{"formula": "isolated Co atom on 2×1-reconstructed Si(100) with each dimer atom capped by one H", "xc": "rev-vdW-DF2", "remark": "the same calculation in r2SCAN+rVV10 missed its lab check on barriers; it lies within the top layers, so is no ordinary adatom", "hopping barrier along the easiest diffusion direction [eV]": 1.359}
{"formula": "amorphous SiO2 with 4.1 OH/nm²", "case": "H2 adsorbed on a full inhibitor layer of acetic acid (bound by AcOH + OH* → C2H3O2* + H2O; 3.4 per nm²), cell footprint 1.45 nm², gas pressure set to 10 Pa", "xc": "transition-state theory on HSE06-D3(BJ)//r2SCAN+rVV10", "remark": "r2SCAN+rVV10 missed its lab check on layers' densities and losses; one patch of a glass that a learned potential made; the slab has a lower form", "log10 of the equilibrium site occupancy (fraction of sites) by the intact molecule at 250 °C, neglecting reactions": -7.4}
{"formula": "substitutional chlorine impurity (Cl_O) in amorphous In-Ga-Zn-O of composition In:Ga:Zn = 1:1:4", "case": "O site, d(O–Zn) = 1.97, 1.97 Å and d(O–In) = 2.08, 2.48 Å in the pristine structure", "xc": "HSE06 (relaxed in HSE06)", "remark": "a learned potential made the glass; not checked against measurements; one site in one model; includes a lasting rearrangement of the glass", "E_c − ε(+1/-1) [eV]": -0.99}
{"formula": "gas-phase abstraction Rh(acac)(cod) + H → Rh(cyclo[CH2CH2CHCHCH2CHCHCH])(acac) + H2", "case": "acac: acetylacetonate, cod: 1,5-cyclooctadiene", "xc": "transition-state theory with Eckart tunneling on PW6B95-D3(BJ)//ωB97X-D3(BJ)", "remark": "not checked against measurements", "log10 k at 100 °C (high-pressure limit, k in cm³ molecule⁻¹ s⁻¹)": -11.5, "log10 k at 200 °C (high-pressure limit, k in cm³ molecule⁻¹ s⁻¹)": -11.3, "log10 k at 300 °C (high-pressure limit, k in cm³ molecule⁻¹ s⁻¹)": -11.1, "log10 k at 400 °C (high-pressure limit, k in cm³ molecule⁻¹ s⁻¹)": -11.0}
{"formula": "polar orthorhombic (Pca21) HfO2 with V on 3.12% of the cation sites and N on 1.56% of the anion sites", "case": "stress-free, one quasi-random Hf31VO63N cell", "xc": "r²SCAN", "remark": "not checked against measurements", "Hill bulk modulus, B_H [GPa]": 204, "Hill average of the shear modulus, μ_H [GPa]": 112}
{"formula": "clean Mo(110) surface", "case": "reaction C5H7O2* + H2O → Hacac + OH* at a full inhibitor layer of acetylacetone (enol) (bound by Hacac → C5H7O2* + ½ H2; 3.3 per nm²), slab cell with a surface area of 1.54 nm²", "xc": "RPBE//r2SCAN+rVV10", "remark": "r2SCAN+rVV10 missed its lab check on layers' densities and losses; a higher saddle may lie on the way; the reference surface relaxed to a lower form", "transition-state energy relative to the separated reactants [eV]": 1.27}
{"formula": "stepped 4H-SiC(000-1) surface with bilayer steps, H-terminated except at the reaction site", "case": "reaction SiH4(g) → SiH3* + H* (dissociative adsorption) at two neighbouring atoms of a step's edge (bare Si and bare Si), lateral cell area of 2.62 nm²", "xc": "ωB97M-V//r2SCAN+rVV10", "remark": "r2SCAN+rVV10 missed its lab check on barriers; a barrierless path may exist; a spin crossing wasn't calculated; its electronic state is in doubt", "reverse activation energy [eV]": 3.21}
{"formula": "Al3Nb", "sg": "I4/mmm", "case": "interstitial Nb, in an open site, not as a dumbbell, lowest such form found, D022 structure", "xc": "RPBE + dilute-defect thermodynamics with r2SCAN vibrations", "remark": "not checked against measurements", "lg c_d at thermal equilibrium, 400 °C, stoichiometric material, c_d per lattice site": -46.4, "log10 of the equilibrium defect concentration per lattice site at 400 °C with 0.2 at.% excess Al": -55.3, "log10 of the equilibrium defect concentration per lattice site at 400 °C with 0.2 at.% excess Nb": -39.6}
{"formula": "polar orthorhombic (Pca21) Hf0.5Zr0.5O2 with Ce on 12.5% of the cation sites", "case": "stress-free, one quasi-random Hf14Zr14Ce4O64 cell, single domain, axis 1 the long one and 3 along the polarization as counted from fluorite", "xc": "r²SCAN", "remark": "not checked against measurements", "C11 [GPa]": 340, "C22 [GPa]": 385, "C33 [GPa]": 381, "C23 [GPa]": 134, "C13 [GPa]": 110, "C12 [GPa]": 137}
{"formula": "bare C54-TiSi2(001)", "case": "C atom (bonded to 3 H and N; one of 2 alike) of intact adsorbed HNMe2, coverage 0.64 per nm²", "xc": "RPBE ΔSCF on r2SCAN+rVV10 geometries", "remark": "not checked against measurements; the thin slab distorts; the surface is metastable, as it has a lower form", "core-level C 1s binding-energy shift (relative to C bonded to 3 H and N in gaseous HNMe2, after adding the adsorbate-free surface's work function) [eV]": -1.29}
{"formula": "gaseous Al(NEtMe)3", "case": "name: tris(ethylmethylamido)aluminium", "xc": "ωB97M-V//ωB97X-D3(BJ)", "remark": "not checked against measurements", "adiabatic ionization energy [eV]": 7.34}
{"formula": "the gas-phase dissociative electron attachment e⁻ + ReS3 → ReS2 + S⁻", "xc": "r2SCAN-D4//ωB97X-D3(BJ)", "remark": "not checked against measurements", "thermochemical threshold E_th(0 K) [eV]": 3.02}
{"formula": "amorphous InGaZnO4 with a low mass density of 5.24 g cm⁻³", "case": "Ga atom (neighbours O at 1.82, 1.84, 1.87 and 1.89 Å; nearest metal Ga at 3.14 Å; 4.43 Å from the defect) at an O vacancy (charge +1; the missing O was bonded to 1 In, 1 Ga and 1 Zn; nearest metals Ga at 1.6 Å, Zn at 2.4 Å, In at 3.3 Å, Zn at 3.3 Å and Zn at 3.4 Å)", "xc": "r²SCAN", "remark": "a learned potential made the glass; this form is never the stable one in HSE06", "s-projected atomic spin population (PAW sphere) [electrons]": 0.004, "p spin population ρ_p inside the atom's PAW sphere [electrons]": 0.004, "d spin density integrated over the atom's PAW sphere [electrons]": 0.001}
{"formula": "single Mo atom on unsupported 1H-phase MoTe2 monolayer with one substitutional O at an upper-face Te site", "case": "adsorbed from above, 63-atom sheet supercell", "xc": "HSE06+rVV10 on r2SCAN+rVV10 geometries", "HOMO level, with the atom-side vacuum level as zero [eV]": -4.60, "lowest unoccupied eigenvalue aligned to the electrostatic vacuum potential on the atom's side [eV]": -3.68}
{"formula": "the gas-phase reaction BMe2(CH2tBu) → BMe2 + CH2tBu", "xc": "ωB97M-V//PBE0-D3(BJ)", "remark": "not checked against measurements", "bond strength as the dissociation enthalpy at T = 298 K [kJ/mol]": 422.7, "Gibbs free energy change of the reaction at 298 K and 1 bar [kJ/mol]": 362, "Gibbs free energy change of the reaction at 500 K and 1 bar [kJ/mol]": 320, "Gibbs free energy change of the reaction at 700 K and 1 bar [kJ/mol]": 278}
{"formula": "amorphous HfO2 with 6.7 OH per nm²", "case": "HfCl4 adsorbed on a full inhibitor layer of trimethoxy(phenyl)silane (bound by SiPh(OMe)3 + H* → SiC8H11O2* + CH4O; 2.5 per nm²), 1.19 nm² cell", "xc": "r2SCAN+rVV10", "remark": "not checked against measurements; one patch of a glass that a learned potential made", "molecular ΔE_ads (negative for binding) [eV]": -0.99}
{"formula": "gaseous Pd(allyl)(hfac)", "case": "hfac: hexafluoroacetylacetonato", "xc": "PBE0-D3(BJ)", "central-atom-to-ligand Pd-C distance [Å]": 2.091, "central-atom-to-ligand Pd-O distance [Å]": 2.074, "intrinsic atomic orbital charge on the central Pd [e]": 0.71, "q_Bader(Pd), central atom [e]": 0.62}
{"formula": "clean W(110) surface", "case": "reaction HfCp(NMe2)3 → C11H22HfN3* + H* (by C-H scission; HfCp(NMe2)3 = (cyclopentadienyl)tris(dimethylamido)hafnium) at a full inhibitor layer of butyl(dimethylamino)dimethylsilane (bound by SiMe2(nBu)(NMe2) → SiC8H20N* + ½ H2; 2.0 per nm²), less one molecule per cell,, slab cell with a surface area of 1.48 nm²", "xc": "optB88-vdW//r2SCAN+rVV10", "remark": "not checked against measurements; the top may be a constrained point on the way into the layer", "transition-state energy relative to the separated reactants [eV]": -0.95, "change in transition-state energy due to the inhibitor (inhibited − uninhibited, most favorable site on each) [eV]": 1.57}
{"formula": "aqueous conversion of [TiO(H3SiO4)(OH)2]⁻ (tetrahedral, singlet, ligand bound by 1 O, protonated at O ×3) to [Ti(H3SiO4)(OH)4]⁻ (trigonal bipyramidal, singlet, ligand bound by 1 O, protonated at O ×3)", "case": "balanced by liquid water; ligand, in any protonation state: silicate", "xc": "r2SCAN-D4/SMD//B3LYP-D4 with no outer waters", "remark": "not checked against measurements", "standard Gibbs free energy change at 25 °C [kJ/mol]": 9.3}
{"formula": "gas-phase dissociative electron attachment e⁻ + nPrSH → C2H5 + CH2SH⁻", "case": "parent molecule: 1-propanethiol", "xc": "ωB97M-V//ωB97X-D3(BJ)", "remark": "not checked against measurements", "thermochemical threshold E_th(0 K) [eV]": 2.94}
{"formula": "Nb/N co-doped HfO2 (antipolar o-phase, Pbca, 6.25% Nb on cation sites, 3.12% N on anion sites)", "case": "zero external stress, random alloy modelled by one Hf30Nb2O62N2 SQS", "xc": "PBEsol", "remark": "not checked against measurements", "short lattice constant of the pseudocubic cell [Å]": 4.983, "intermediate pseudocubic lattice parameter [Å]": 5.041, "largest of the three pseudocubic cell lengths [Å]": 5.214}
{"formula": "trimethyl(pyrrolidino)silane adsorbed on Co(0001), with a full layer of H in fcc hollows", "case": "molecular adsorption, coverage 1.19 nm⁻²", "xc": "rev-vdW-DF2", "remark": "not checked against measurements", "energy of adsorption, negative when adsorption is favorable [eV]": -0.68}
{"formula": "the gas-phase reaction CoCp(cod) + NH3 → Co(NH2)(cod) + CpH", "case": "cod: 1,5-cyclooctadiene", "xc": "transition-state theory on CCSD(T)//PBE0-D3(BJ)", "remark": "not checked against measurements; the saddle lies below the separated products; a ground state's spin is unsure; the products need a change of spin; the barrier from the reactants' complex may be much higher", "log10 of the pseudo-first-order rate coefficient (s⁻¹) at 200 °C under 100 Pa of the co-reactant": -22.5, "log10 of the pseudo-first-order rate coefficient (s⁻¹) at 300 °C under 100 Pa of the co-reactant": -18.1, "log10 of the pseudo-first-order rate coefficient (s⁻¹) at 400 °C under 100 Pa of the co-reactant": -15.0}
{"formula": "gas-phase dissociative ionization e⁻ + SiCl2(OSiMe3) → SiCl2⁺ + OSiMe3 + 2 e⁻", "xc": "B2GP-PLYP-D3(BJ)//ωB97X-D3(BJ)", "remark": "not checked against measurements", "thermochemical threshold E_th(0 K) [eV]": 13.52}
{"formula": "amorphous In-Ga-Zn-O (In:Ga:Zn = 3:1:2)", "case": "Ga atom (bonded to 4 O; 3.25 Å from the defect) at an O vacancy (charge +2; the missing O was bonded to 1 In, 1 Ga and 2 Zn; nearest metals Zn at 2.3 Å, In at 2.7 Å, Zn at 2.7 Å, Ga at 2.9 Å and Ga at 3.3 Å)", "xc": "HSE06 on r2SCAN geometries", "remark": "such values missed their lab check; a learned potential made the glass", "⁷¹Ga quadrupole coupling constant (C_Q) [MHz]": 12.2}
{"formula": "gas-phase reaction WCl5(NiPr2) → WCl5 + NiPr2", "xc": "a collision-limit estimate on r2SCAN-D4//PBE0-D3(BJ)", "remark": "not checked against measurements; spin-orbit coupling is treated only roughly", "log10 k_∞ (s⁻¹), upper bound, 200 °C": 1.4, "log10 k_∞ (s⁻¹), upper bound, 300 °C": 4.7, "log10 k_∞ (s⁻¹), upper bound, 400 °C": 7.1}
{"formula": "hydrogenated amorphous silicon nitride (SiN:H) with 20% H (modelled as Si44N62H26)", "case": "one Ar atom, at one cell's lowest site, centred 2.19 Å from the nearest atom of the undisturbed glass, closest contact Ar to H 2.46 Å", "xc": "r2SCAN on r2SCAN+rVV10 geometries", "remark": "not checked against measurements; the glass is a bond-switching model", "energy of solution from the gas phase (negative if energetically favourable) [eV]": 0.48}
{"formula": "La-doped wurtzite AlN with La on 8.33% of cation sites", "case": "(0001) film, +1% epitaxial strain, one Al44La4N48 SQS supercell", "xc": "r2SCAN+rVV10", "remark": "not checked against measurements", "ε_⊥(0) relative to c at fixed strain": 9.63, "static dielectric constant parallel to c at constant strain, ε_∥^S": 11.54}
{"formula": "monoclinic ZrO2", "sg": "P2_1/c", "case": "N-on-O substitution (N_O), 4e site, 3 Zr + 1 O neighbors, mean distance 2.21 Å", "xc": "r2SCAN with HSE06 band edges", "remark": "a further charge may be stable; the carriers may be the host's own; a charge may not be stable; this method missed its lab check", "most positive stable charge state [e]": 5}
{"formula": "adsorption system of Cr(CO)6 on hydroxylated Al2O3(0001) (α phase), 15.3 bridging OH nm^-2", "case": "molecular adsorption, coverage 0.73 nm⁻²", "xc": "r2SCAN+rVV10", "d_min(H···O) for O-H···O hydrogen bonds donated by the surface [Å]": 2.19}
{"formula": "adsorption structure of H2S on bare, non-hydroxylated β-Ga2O3(010)", "case": "molecular adsorption, coverage 0.73 nm⁻²", "xc": "RPA@PBEsol//r2SCAN+rVV10", "remark": "the surface is metastable, as it has a lower form; at best metastable, as a reacted form is lower in r2SCAN+rVV10", "energy of adsorption, negative when adsorption is favorable [eV]": -0.75}
{"formula": "initially bare NiAl(110), after adsorbing 17.3 O per nm²", "case": "0.92 nm² cell", "xc": "r2SCAN+rVV10", "remark": "a rebuilt layer, which a real surface needn't reach; from a provisional projection; r2SCAN+rVV10's magnetism here may be an artefact", "average ICOHP of the O-Al bonds for added O coordinated to 2 Al [eV]": -7.52, "mean ICOBI per O–Al bond, added O with 2 Al neighbours": 0.78}